alpha-quartz GeO2 in P3_121, hydrogen–hydrogen complex (H_{i}–H_{i}), charge +1, spin 1/2, about C1 symmetry, nucleus: Ge with 4 O at 1.73 to 1.74 Å, 3.3 Å from the atom with the most spin
functional: r2SCAN on HSE06 geometries
remark: this charge is never the stable one; the isotropic part lacks core polarization
isotropic hyperfine coupling A_iso of the ⁷³Ge nucleus: -34.8 MHz
⁷³Ge anisotropic hf coupling A_aniso (A∥ = A_iso + 2A_aniso): -1.15 MHz

Ge, iron at an interstitial site (Fe_{i}), at the measured lattice, charge +1, spin 3/2, about C3v symmetry, nucleus: Ge with 4 Ge at 2.45 to 2.52 Å and 1 Fe at 2.52 Å, 2.52 Å from the atom with the most spin, mean of 3 alike
functional: r2SCAN on HSE06 geometries
remark: the isotropic part lacks core polarization
isotropic hyperfine coupling A_iso of the ⁷³Ge nucleus: -1.58 MHz
⁷³Ge anisotropic hf coupling A_aniso (A∥ = A_iso + 2A_aniso): 0.68 MHz

zinc-blende SiGe in F-43m, Co on Si's site, an ordered alloy, charge -1, spin 1, about Cs symmetry, nucleus: Ge with 3 Si at 2.39 to 2.41 Å and 1 Co at 2.41 Å, 2.41 Å from the atom with the most spin
functional: HSE06
remark: rough, as it's sensitive to the k-mesh; the isotropic part lacks core polarization
isotropic hyperfine coupling A_iso of the ⁷³Ge nucleus: 20.9 MHz
⁷³Ge anisotropic hf coupling A_aniso (A∥ = A_iso + 2A_aniso): 6.12 MHz